Simulation summary

TiNbAuGa [Pmmm] by r²SCAN => orbital-resolved DOS at E_F for Ti 3d (eV⁻¹ per Ti atom) 0.81, orbital-resolved DOS at E_F for Nb 4d (eV⁻¹ per Nb atom) 0.77, orbital-resolved DOS at E_F for Au 5d (eV⁻¹ per Au atom) 0.15, orbital-resolved DOS at E_F for Ga 4s (eV⁻¹ per Ga atom) 0.005, orbital-resolved DOS at E_F for Ga 4p (eV⁻¹ per Ga atom) 0.21
C12H14N4O5 [P-1] by r2SCAN+rVV10 => mean Bader atomic volume of carbon 8.6 Å3, mean Bader atomic volume of hydrogen 4.0 Å3, mean Bader atomic volume of oxygen 17.6 Å3, mean Bader atomic volume of nitrogen 16.3 Å3
LaRuZn2 [Pnma] by r²SCAN => elastic constant C44 42.3 GPa, elastic constant C55 15.7 GPa, elastic constant C66 45.3 GPa
Sc4AsTe3 [Cmmm] by r²SCAN => orbital-resolved DOS at E_F for Sc 3d (eV⁻¹ per Sc atom) 0.96, orbital-resolved DOS at E_F for As 4s (eV⁻¹ per As atom) 0.004, orbital-resolved DOS at E_F for As 4p (eV⁻¹ per As atom) 0.031, orbital-resolved DOS at E_F for Te 5s (eV⁻¹ per Te atom) 0.004, orbital-resolved DOS at E_F for Te 5p (eV⁻¹ per Te atom) 0.060
Ag5Fe2F12 [C2/m] by r2SCAN+U => ∂E_g/∂p -14.5 meV/GPa, theoretical change in band gap per unit volumetric strain 0.74 eV, theoretical volume deformation potential of the minimum direct band gap 0.45 eV, d ln M/d ln V 0.08, K 51.1 GPa
TaPd5P [P4/mmm] by r²SCAN => atomic volume 15.3 Å³ per atom
Ni2Ru [C2/m] by r²SCAN => formation energy from the elements 0.11 eV/atom
C4H7N3O [P21/c] by r2SCAN+rVV10 => effective mass of electrons 2.50 mₑ
C10H24Cl2GeP2 [C2/c] by r2SCAN+rVV10 => electron occupation of the 4s subshell per germanium atom 1.8, occupied Ge 4s band centre relative to the VBM -5.49 eV, electron occupation of the 4p subshell per germanium atom 2.1, electron occupation of the 2p subshell per carbon atom 3.4, electron occupation of the 3p subshell per phosphorus atom 2.8, electron occupation of the 1s subshell per hydrogen atom 0.7
LiMgInO3 [Imm2] by HSE => theoretical band gap E_g 4.20 eV
Fe2Ni5Ga [Fmmm] by r²SCAN => Fe magnetic moment 3.03 μB, Ga magnetic moment -0.04 μB
LuFe6Sn6 [P6/mmm] by r²SCAN => electron occupation of the 5d subshell per lutetium atom 2.6, centroid of the occupied Lu 5d PDOS (E_F = 0) -3.10 eV, electron occupation of the 4f subshell per lutetium atom 14, centroid of the occupied Lu 4f PDOS (E_F = 0) -5.40 eV, electron occupation of the 3d subshell per iron atom 6.8, centroid of the occupied Fe 3d PDOS (E_F = 0) -2.92 eV